{"formula": "CuHgInTe₃", "sg": "C222₁, no. 20", "xc": "derived from HSE06, and from the study of doping limits (r2SCAN+rVV10, against HSE06's band edges)", "doping-limit window width [eV]": 0.49}
{"formula": "Sc₅P₄Se", "sg": "I4/m, no. 87", "xc": "r2SCAN meta-GGA", "net magnetization [μB/atom]": 0.0}
{"formula": "TiAl3-type TaGa₃ (112) surface", "xc": "BEEF-vdW, on RPBE's structures", "ΔE_ads of O* (DFT, BEEF-vdW) [eV]": -1.17}
{"formula": "CaNH", "sg": "I4mm, no. 107", "xc": "r2SCAN meta-GGA", "STH level depth [eV]": 0.75, "E_ST(h⁺) [eV]": 0.20}
{"formula": "alpha-BaZn₂As₂ (111) surface", "xc": "r2SCAN meta-GGA", "surface energy [J m⁻²]": 0.7}
{"formula": "Ba₂CdAs₂", "sg": "Cmc2₁, no. 36", "xc": "DD-RSH-CAM with spin-orbit coupling", "offset of the lowest direct gap above the band gap calculated with DD-RSH-CAM [eV]": 0.00}
{"formula": "Cu2HfSn", "sg": "Fm-3m", "case": "(110) surface", "xc": "r2SCAN meta-GGA", "work function [eV]": 4.6}
{"formula": "half-Heusler ScPdSb", "sg": "F-43m", "case": "(100) surface", "xc": "r2SCAN meta-GGA", "remark": "may be polar", "surface energy [J m⁻²]": 1.3}